Relaxed structures from a DFT study of interstitial Ga at the 90° Shockley partial in Si (Fd-3m)

They can include metastable forms and reference structures, such as a clean host or a free molecule. Learned potentials proposed many of the starting structures, and made any amorphous part.

The defect in the dipole's cell (GaSi576, charge +3), relaxed in r2SCAN:
577
Lattice="18.8433 -18.9121 -0.0004 21.0148 18.9121 -0.0003 0 0 15.3992" pbc="T T T"
Si 16.451 -12.997 0.04
Si 23.083 -12.988 0.047
Si 18.668 -12.206 0.039
Si 25.257 -12.151 0.043
Si 11.924 -9.861 0.029
Si 18.632 -9.844 0
Si 25.226 -9.815 -0.001
Si 7.478 -6.655 0.048
Si 9.709 -5.794 0.045
Si 30.65 3.438 0.001
Si 30.687 5.835 0.014
Si 32.934 6.648 0.035
Si 26.253 9.061 0.003
Si 21.791 9.844 -0.002
Si 28.49 9.861 0.028
Si 15.181 12.178 0.03
Si 21.769 12.205 0.032
Si 17.382 12.946 0.012
Si 23.983 12.995 0.043
Si 17.322 15.283 0.031
Si 21.012 -16.152 0.093
Si 16.562 -15.357 0.08
Si 9.701 -3.378 0.067
Si 31.831 -2.894 0.053
Si 5.086 -2.75 0.102
Si 38.136 -0.399 0.091
Si 35.942 0.402 0.085
Si 35.368 2.724 0.083
Si 8.646 2.896 0.132
Si 4.348 3.569 0.1
Si 23.89 15.356 0.081
Si 19.482 16.142 0.063
Si 2.505 0.403 0.175
Si 4.756 -0.394 0.252
Si 9.094 0.619 0.529
Ga 32.932 -0.521 1.111
Si 11.359 0.626 1.426
Si 15.733 -0.401 1.696
Si 28.837 -0.443 1.713
Si 19.882 -3.55 1.841
Si 13.147 -3.481 1.825
Si 26.449 -3.542 1.849
Si 15.443 -2.748 1.825
Si 22.114 -2.742 1.84
Si 22.359 -0.387 1.787
Si 17.991 0.391 1.765
Si 24.599 0.416 1.759
Si 18.275 2.742 1.824
Si 24.936 2.759 1.849
Si 11.773 2.909 1.785
Si 20.508 3.545 1.839
Si 13.986 3.596 1.806
Si 14.049 5.936 1.849
Si 15.265 -9.88 1.924
Si 21.945 -9.838 1.924
Si 28.521 -9.789 1.876
Si 17.501 -9.082 1.918
Si 24.143 -9.026 1.918
Si 30.743 -6.778 1.879
Si 17.541 -6.711 1.88
Si 24.166 -6.676 1.885
Si 13.081 -5.863 1.878
Si 19.773 -5.914 1.876
Si 26.374 -5.892 1.87
Si 28.674 -2.815 1.866
Si 27.23 3.503 1.859
Si 20.627 5.905 1.876
Si 27.317 5.878 1.897
Si 16.255 6.703 1.869
Si 22.857 6.699 1.886
Si 9.686 6.806 1.866
Si 16.283 9.049 1.908
Si 22.901 9.062 1.921
Si 11.909 9.816 1.876
Si 18.486 9.837 1.917
Si 25.131 9.848 1.932
Si 17.701 -16.149 2.008
Si 19.9 -15.351 2.011
Si 19.784 -12.993 1.968
Si 15.271 -12.268 1.954
Si 21.984 -12.196 1.965
Si 10.809 -9.034 1.953
Si 10.826 -6.629 1.957
Si 6.326 -5.888 1.978
Si 32.918 -5.945 1.951
Si 32.911 -3.588 2.032
Si 6.258 -3.516 2.015
Si 35.137 -2.908 1.997
Si 8.477 -2.653 2.027
Si 35.065 -0.576 2.007
Si 31.706 2.681 1.988
Si 5.442 2.767 2.036
Si 34.074 3.377 1.982
Si 7.571 3.664 2.044
Si 34.044 5.8 1.96
Si 7.507 5.996 1.974
Si 29.576 6.638 1.953
Si 29.601 9.039 1.955
Si 18.463 12.189 1.955
Si 25.116 12.218 1.964
Si 20.659 12.99 1.963
Si 20.563 15.348 2.001
Si 22.759 16.146 2.014
Si 1.444 -0.404 2.1
Si 39.056 0.405 2.082
Si 5.821 0.421 2.201
Si 31 0.409 2.247
Si 8.096 -0.316 2.389
Si 12.371 -0.31 3.42
Si 14.662 0.402 3.598
Si 27.775 0.367 3.646
Si 12.027 -2.653 3.741
Si 19.055 -0.404 3.703
Si 25.564 -0.397 3.712
Si 21.3 0.408 3.721
Si 14.99 2.747 3.725
Si 10.772 3.759 3.734
Si 18.622 -9.854 3.847
Si 25.221 -9.822 3.847
Si 14.157 -9.065 3.844
Si 20.838 -9.06 3.842
Si 27.419 -9.045 3.801
Si 14.19 -6.681 3.806
Si 20.866 -6.699 3.807
Si 27.417 -6.725 3.792
Si 29.638 -6.05 3.789
Si 16.441 -5.914 3.799
Si 23.078 -5.897 3.804
Si 29.65 -3.744 3.782
Si 16.542 -3.548 3.757
Si 23.172 -3.542 3.772
Si 18.799 -2.759 3.763
Si 25.386 -2.751 3.766
Si 28.299 2.689 3.812
Si 21.588 2.759 3.767
Si 17.211 3.535 3.751
Si 23.843 3.556 3.778
Si 17.32 5.894 3.791
Si 23.959 5.917 3.812
Si 10.776 6.064 3.78
Si 12.996 6.74 3.778
Si 19.536 6.689 3.804
Si 26.21 6.688 3.826
Si 19.578 9.048 3.841
Si 13 9.061 3.803
Si 15.194 9.844 3.83
Si 21.011 -16.154 3.943
Si 16.53 -15.37 3.911
Si 16.434 -13.008 3.883
Si 23.08 -12.991 3.896
Si 18.654 -12.217 3.882
Si 25.254 -12.156 3.891
Si 11.921 -9.869 3.871
Si 7.48 -6.656 3.898
Si 9.71 -5.795 3.894
Si 9.703 -3.379 3.916
Si 35.318 2.732 3.916
Si 30.634 3.425 3.95
Si 4.347 3.567 3.949
Si 30.677 5.826 3.907
Si 32.928 6.637 3.885
Si 26.252 9.065 3.856
Si 21.791 9.843 3.85
Si 28.491 9.86 3.882
Si 15.168 12.185 3.875
Si 21.768 12.205 3.886
Si 17.366 12.954 3.898
Si 23.983 12.993 3.895
Si 23.89 15.354 3.933
Si 19.455 16.149 3.936
Si 5.086 -2.752 3.952
Si 31.767 -2.846 3.965
Si 37.943 -0.406 3.995
Si 2.509 0.402 4.027
Si 35.659 0.385 4.05
Si 8.647 2.896 3.981
Si 17.302 15.292 3.971
Si 4.76 -0.396 4.102
Si 31.137 -0.611 4.405
Si 9.097 0.619 4.378
Si 11.361 0.627 5.275
Si 28.933 -0.646 5.381
Si 15.732 -0.401 5.55
Si 17.989 0.39 5.623
Si 11.773 2.91 5.635
Si 28.516 -9.793 5.725
Si 30.733 -6.782 5.724
Si 17.548 -6.699 5.73
Si 24.145 -6.705 5.733
Si 13.083 -5.864 5.727
Si 19.779 -5.908 5.728
Si 26.349 -5.942 5.715
Si 26.394 -3.612 5.692
Si 13.148 -3.482 5.675
Si 19.884 -3.547 5.695
Si 28.601 -2.934 5.682
Si 15.443 -2.749 5.676
Si 22.115 -2.742 5.696
Si 22.342 -0.387 5.662
Si 24.571 0.423 5.653
Si 18.274 2.741 5.676
Si 24.926 2.764 5.712
Si 20.507 3.545 5.695
Si 27.215 3.519 5.737
Si 13.985 3.596 5.656
Si 14.048 5.936 5.7
Si 20.627 5.905 5.728
Si 16.253 6.706 5.716
Si 22.857 6.699 5.741
Si 9.684 6.803 5.716
Si 11.901 9.813 5.724
Si 17.68 -16.151 5.846
Si 13.08 -13.023 5.815
Si 19.773 -12.999 5.813
Si 15.307 -12.219 5.805
Si 21.974 -12.206 5.812
Si 21.934 -9.851 5.772
Si 15.285 -9.847 5.774
Si 17.515 -9.064 5.767
Si 10.812 -9.037 5.801
Si 24.13 -9.047 5.767
Si 10.829 -6.632 5.805
Si 32.91 -5.97 5.804
Si 6.328 -5.889 5.829
Si 34.165 3.518 5.842
Si 27.312 5.889 5.758
Si 7.505 5.994 5.823
Si 29.571 6.648 5.824
Si 29.601 9.045 5.813
Si 16.279 9.054 5.754
Si 22.902 9.063 5.773
Si 18.486 9.832 5.772
Si 25.132 9.848 5.786
Si 18.461 12.181 5.817
Si 25.117 12.218 5.815
Si 20.654 12.994 5.812
Si 19.885 -15.357 5.852
Si 32.854 -3.635 5.869
Si 6.26 -3.517 5.864
Si 34.995 -2.777 5.86
Si 8.479 -2.654 5.876
Si 1.423 -0.405 5.931
Si 39.025 0.403 5.91
Si 31.931 2.683 5.862
Si 5.443 2.767 5.884
Si 7.572 3.663 5.893
Si 20.561 15.353 5.855
Si 22.757 16.147 5.863
Si 34.578 -0.438 5.983
Si 5.826 0.421 6.047
Si 8.101 -0.316 6.238
Si 32.293 0.346 6.178
Si 12.37 -0.311 7.269
Si 28.004 0.322 7.367
Si 14.659 0.402 7.45
Si 25.717 -0.396 7.508
Si 27.419 -6.728 7.643
Si 29.641 -6.05 7.641
Si 29.644 -3.747 7.622
Si 16.544 -3.545 7.61
Si 23.189 -3.532 7.624
Si 18.801 -2.757 7.617
Si 12.028 -2.654 7.591
Si 25.408 -2.742 7.609
Si 19.053 -0.403 7.565
Si 21.298 0.407 7.591
Si 14.988 2.747 7.576
Si 28.377 2.666 7.621
Si 21.587 2.758 7.624
Si 17.207 3.537 7.6
Si 23.842 3.556 7.64
Si 10.772 3.761 7.585
Si 17.317 5.896 7.639
Si 10.775 6.066 7.631
Si 12.994 6.745 7.628
Si 16.448 -12.992 7.735
Si 23.078 -12.992 7.744
Si 18.665 -12.207 7.734
Si 25.253 -12.158 7.741
Si 11.926 -9.855 7.726
Si 18.63 -9.844 7.697
Si 25.22 -9.824 7.697
Si 14.163 -9.056 7.695
Si 20.845 -9.053 7.693
Si 27.418 -9.047 7.653
Si 7.481 -6.654 7.75
Si 14.193 -6.674 7.658
Si 20.875 -6.692 7.658
Si 16.445 -5.909 7.651
Si 23.089 -5.89 7.654
Si 9.712 -5.796 7.743
Si 30.707 5.803 7.746
Si 23.96 5.917 7.667
Si 19.534 6.687 7.655
Si 26.21 6.689 7.686
Si 32.942 6.659 7.739
Si 19.578 9.045 7.692
Si 12.997 9.067 7.653
Si 26.254 9.066 7.71
Si 15.196 9.84 7.682
Si 21.79 9.845 7.699
Si 28.492 9.863 7.737
Si 15.169 12.177 7.723
Si 21.768 12.207 7.731
Si 17.351 12.991 7.73
Si 23.983 12.996 7.742
Si 21.006 -16.154 7.785
Si 16.553 -15.353 7.768
Si 9.705 -3.38 7.764
Si 31.774 -2.874 7.809
Si 5.088 -2.75 7.799
Si 37.955 -0.399 7.834
Si 35.352 2.755 7.774
Si 8.647 2.897 7.831
Si 30.713 3.389 7.765
Si 4.344 3.565 7.795
Si 17.258 15.346 7.775
Si 23.892 15.357 7.78
Si 19.437 16.155 7.776
Si 4.757 -0.394 7.941
Si 2.503 0.403 7.857
Si 35.692 0.398 7.863
Si 31.331 -0.595 8.212
Si 9.1 0.621 8.225
Si 11.362 0.628 9.125
Si 29.081 -0.603 9.198
Si 15.727 -0.401 9.402
Si 26.433 -3.577 9.538
Si 13.146 -3.481 9.526
Si 19.895 -3.542 9.546
Si 28.65 -2.886 9.524
Si 15.442 -2.748 9.527
Si 22.131 -2.738 9.547
Si 22.41 -0.387 9.495
Si 17.981 0.393 9.476
Si 24.677 0.404 9.465
Si 18.269 2.743 9.527
Si 24.965 2.752 9.549
Si 11.772 2.911 9.485
Si 20.502 3.544 9.545
Si 13.984 3.599 9.507
Si 15.291 -9.839 9.625
Si 21.943 -9.841 9.623
Si 28.517 -9.791 9.577
Si 17.521 -9.057 9.618
Si 24.14 -9.034 9.617
Si 30.736 -6.775 9.579
Si 17.554 -6.693 9.581
Si 24.162 -6.689 9.583
Si 13.083 -5.861 9.579
Si 19.786 -5.903 9.579
Si 26.369 -5.916 9.564
Si 27.267 3.483 9.559
Si 14.047 5.94 9.551
Si 20.625 5.902 9.577
Si 27.333 5.865 9.597
Si 16.254 6.703 9.566
Si 22.852 6.702 9.589
Si 9.684 6.804 9.567
Si 16.282 9.047 9.601
Si 22.901 9.065 9.62
Si 11.901 9.819 9.578
Si 18.482 9.843 9.613
Si 25.129 9.853 9.633
Si 18.456 12.199 9.646
Si 17.701 -16.143 9.697
Si 19.901 -15.349 9.704
Si 13.091 -13.014 9.667
Si 19.784 -12.991 9.664
Si 15.318 -12.21 9.656
Si 21.984 -12.198 9.663
Si 10.814 -9.031 9.654
Si 10.828 -6.627 9.658
Si 32.921 -5.976 9.656
Si 6.328 -5.883 9.676
Si 32.869 -3.643 9.711
Si 6.262 -3.513 9.71
Si 35.008 -2.767 9.707
Si 8.482 -2.653 9.724
Si 39.058 0.411 9.737
Si 31.965 2.665 9.712
Si 5.44 2.768 9.731
Si 34.187 3.528 9.692
Si 7.57 3.664 9.742
Si 7.504 5.995 9.674
Si 29.591 6.633 9.661
Si 29.608 9.036 9.658
Si 25.118 12.222 9.662
Si 20.655 12.995 9.657
Si 20.558 15.353 9.691
Si 22.757 16.148 9.706
Si 1.444 -0.401 9.771
Si 34.671 -0.415 9.827
Si 5.83 0.422 9.886
Si 32.405 0.334 10.041
Si 8.102 -0.316 10.082
Si 12.365 -0.31 11.121
Si 28.108 0.304 11.239
Si 14.653 0.403 11.3
Si 12.025 -2.653 11.442
Si 19.071 -0.402 11.402
Si 25.786 -0.392 11.362
Si 21.326 0.404 11.415
Si 14.987 2.747 11.425
Si 10.77 3.76 11.435
Si 18.637 -9.837 11.548
Si 25.226 -9.815 11.548
Si 14.167 -9.053 11.546
Si 20.852 -9.046 11.543
Si 27.424 -9.034 11.504
Si 14.195 -6.672 11.509
Si 20.884 -6.685 11.508
Si 27.429 -6.711 11.495
Si 29.648 -6.023 11.495
Si 16.447 -5.907 11.501
Si 23.099 -5.882 11.504
Si 29.658 -3.711 11.48
Si 16.547 -3.543 11.459
Si 23.209 -3.524 11.474
Si 18.805 -2.755 11.464
Si 25.434 -2.731 11.46
Si 28.402 2.658 11.475
Si 21.596 2.757 11.463
Si 17.205 3.538 11.452
Si 23.851 3.551 11.467
Si 17.317 5.897 11.491
Si 23.963 5.914 11.507
Si 10.774 6.065 11.481
Si 12.993 6.747 11.48
Si 19.534 6.688 11.5
Si 26.213 6.685 11.515
Si 19.578 9.045 11.531
Si 12.997 9.07 11.505
Si 15.201 9.829 11.531
Si 21.791 9.845 11.546
Si 21.014 -16.149 11.638
Si 16.574 -15.343 11.619
Si 16.459 -12.983 11.586
Si 23.083 -12.987 11.596
Si 18.675 -12.199 11.585
Si 25.257 -12.151 11.592
Si 11.929 -9.852 11.578
Si 7.479 -6.651 11.595
Si 9.71 -5.793 11.594
Si 9.702 -3.378 11.616
Si 5.091 -2.75 11.645
Si 35.378 2.764 11.62
Si 30.735 3.386 11.605
Si 4.35 3.571 11.647
Si 30.719 5.803 11.592
Si 32.952 6.662 11.59
Si 26.254 9.064 11.551
Si 28.49 9.867 11.575
Si 15.181 12.162 11.567
Si 21.771 12.205 11.576
Si 17.362 12.982 11.575
Si 23.985 12.995 11.589
Si 17.279 15.335 11.609
Si 23.896 15.356 11.622
Si 19.456 16.151 11.621
Si 31.803 -2.867 11.65
Si 38.03 -0.396 11.67
Si 2.531 0.409 11.694
Si 35.8 0.419 11.679
Si 8.644 2.897 11.681
Si 4.774 -0.393 11.786
Si 31.423 -0.575 12.061
Si 9.09 0.619 12.078
Si 11.355 0.627 12.976
Si 29.137 -0.581 13.163
Si 15.731 -0.401 13.246
Si 22.41 -0.385 13.333
Si 17.988 0.391 13.314
Si 24.674 0.41 13.292
Si 11.77 2.909 13.335
Si 28.518 -9.786 13.427
Si 30.736 -6.761 13.433
Si 17.556 -6.691 13.431
Si 24.167 -6.681 13.435
Si 13.082 -5.862 13.429
Si 19.788 -5.901 13.427
Si 26.375 -5.904 13.418
Si 26.447 -3.563 13.399
Si 13.146 -3.481 13.375
Si 19.898 -3.54 13.392
Si 28.671 -2.872 13.403
Si 15.442 -2.748 13.375
Si 22.135 -2.735 13.391
Si 18.275 2.742 13.373
Si 24.952 2.757 13.386
Si 20.509 3.545 13.387
Si 27.241 3.502 13.379
Si 13.982 3.597 13.356
Si 14.048 5.936 13.399
Si 20.627 5.906 13.424
Si 27.323 5.878 13.434
Si 16.253 6.704 13.42
Si 22.857 6.699 13.434
Si 9.685 6.808 13.417
Si 11.901 9.829 13.429
Si 13.102 -13.009 13.518
Si 19.786 -12.988 13.517
Si 15.325 -12.207 13.508
Si 21.986 -12.194 13.515
Si 15.294 -9.837 13.476
Si 21.946 -9.837 13.474
Si 17.524 -9.056 13.469
Si 10.812 -9.032 13.504
Si 24.144 -9.028 13.468
Si 10.828 -6.628 13.508
Si 32.935 -5.997 13.499
Si 6.326 -5.887 13.527
Si 32.903 -3.671 13.529
Si 35.04 -2.794 13.546
Si 34.213 3.534 13.545
Si 7.506 5.997 13.524
Si 29.576 6.654 13.486
Si 29.602 9.049 13.497
Si 16.282 9.051 13.457
Si 22.901 9.063 13.469
Si 18.489 9.828 13.457
Si 25.131 9.848 13.48
Si 18.471 12.176 13.483
Si 25.116 12.219 13.512
Si 20.664 12.988 13.505
Si 20.577 15.345 13.533
Si 17.706 -16.141 13.552
Si 19.905 -15.345 13.559
Si 6.257 -3.515 13.563
Si 8.476 -2.652 13.576
Si 1.492 -0.399 13.61
Si 34.826 -0.429 13.623
Si 39.133 0.424 13.563
Si 31.986 2.698 13.565
Si 5.441 2.769 13.584
Si 7.571 3.665 13.593
Si 22.771 16.147 13.552
Si 5.817 0.421 13.748
Si 32.614 0.4 13.829
Si 8.094 -0.316 13.938
Si 12.368 -0.31 14.969
Si 14.658 0.402 15.147
Si 27.978 0.36 15.086
Si 30.952 -0.665 15.176
Si 19.064 -0.403 15.244
Si 25.7 -0.378 15.233
Si 27.423 -6.71 15.348
Si 16.443 -5.911 15.349
Si 16.544 -3.546 15.306
Si 23.199 -3.526 15.324
Si 18.801 -2.757 15.309
Si 12.025 -2.653 15.291
Si 25.42 -2.726 15.313
Si 21.313 0.406 15.253
Si 14.99 2.747 15.274
Si 28.333 2.699 15.309
Si 21.594 2.758 15.311
Si 17.21 3.536 15.299
Si 23.85 3.551 15.317
Si 10.771 3.76 15.285
Si 17.32 5.895 15.34
Si 10.776 6.065 15.33
Si 12.995 6.744 15.327
Si 13.001 9.066 15.35
Si 14.16 -9.061 15.396
Si 20.847 -9.05 15.394
Si 27.423 -9.034 15.355
Si 14.192 -6.677 15.359
Si 20.879 -6.689 15.358
Si 29.643 -6.026 15.359
Si 23.093 -5.883 15.354
Si 29.66 -3.712 15.362
Si 23.962 5.913 15.356
Si 19.536 6.69 15.352
Si 26.213 6.682 15.367
Si 19.578 9.048 15.387
Si 15.2 9.839 15.388
